Calculated properties

LiTiPtIn (space group F-43m) / r²SCAN / phonon MFP at 50% of cumulative κL at 300 K from the Boltzmann transport equation with r2SCAN 12.0 nm / r2SCAN BTE 4ph share of heat-carrying phonon scattering at T = 300 K 39.3 %
Rb2Tl2HgMn5Te8 (space group Pba2) / r2SCAN+rVV10 / phonon MFP at 50% of cumulative κL at 300 K from the Boltzmann transport equation with r2SCAN 3.5 nm / r2SCAN BTE 4ph share of heat-carrying phonon scattering at T = 300 K 27.3 %
GdOBr (space group P4/nmm) / r2SCAN+rVV10 / phonon MFP at 50% of cumulative κL at 300 K from the Boltzmann transport equation with r2SCAN 21.1 nm / r2SCAN BTE 4ph share of heat-carrying phonon scattering at T = 300 K 10.5 %
CrWO4 (chromium tungsten oxide) (space group P-42_1m) / r²SCAN / phonon MFP at 50% of cumulative κL at 300 K from the Boltzmann transport equation with r2SCAN 105.7 nm / r2SCAN BTE 4ph share of heat-carrying phonon scattering at T = 300 K 1.9 %
NbRhGe (niobium rhodium germanide) (space group P-62m) / r2SCAN+rVV10 / phonon MFP at 50% of cumulative κL at 300 K from the Boltzmann transport equation with r2SCAN 29.8 nm / r2SCAN BTE 4ph share of heat-carrying phonon scattering at T = 300 K 4.3 %
Gd2TiO5 (space group Pnma) / r²SCAN / phonon MFP at 50% of cumulative κL at 300 K from the Boltzmann transport equation with r2SCAN 71.9 nm / r2SCAN BTE 4ph share of heat-carrying phonon scattering at T = 300 K 3.0 %
La6IrO12 (lanthanum iridium oxide) (space group R-3) / r²SCAN / phonon MFP at 50% of cumulative κL at 300 K from the Boltzmann transport equation with r2SCAN 37.8 nm / r2SCAN BTE 4ph share of heat-carrying phonon scattering at T = 300 K 4.8 %
parawollastonite (CaSiO3) (space group P21/c) / r²SCAN / phonon MFP at 50% of cumulative κL at 300 K from the Boltzmann transport equation with r2SCAN 38.5 nm / r2SCAN BTE 4ph share of heat-carrying phonon scattering at T = 300 K 8.0 %
GdMgRuB6 (gadolinium magnesium ruthenium boride) (space group Pmma) / r²SCAN / phonon MFP at 50% of cumulative κL at 300 K from the Boltzmann transport equation with r2SCAN 139.2 nm / r2SCAN BTE 4ph share of heat-carrying phonon scattering at T = 300 K 1.7 % / relative increase in r²SCAN κ_lat at T = 300 K on removing phonon-isotope scattering 14.8 %
Cs2Hg2ZnSnSb4 (space group Pmn2_1) / r²SCAN / phonon MFP at 50% of cumulative κL at 300 K from the Boltzmann transport equation with r2SCAN 27.4 nm / r2SCAN BTE 4ph share of heat-carrying phonon scattering at T = 300 K 12.2 %
AuAlSnTe4 (gold aluminum tin telluride) (space group Imma) / r2SCAN+rVV10 / phonon MFP at 50% of cumulative κL at 300 K from the Boltzmann transport equation with r2SCAN 13.7 nm / r2SCAN BTE 4ph share of heat-carrying phonon scattering at T = 300 K 15.6 %
La2InO2 (space group I4/mmm) / r²SCAN / phonon MFP at 50% of cumulative κL at 300 K from the Boltzmann transport equation with r2SCAN 5.5 nm / r2SCAN BTE 4ph share of heat-carrying phonon scattering at T = 300 K 11.0 %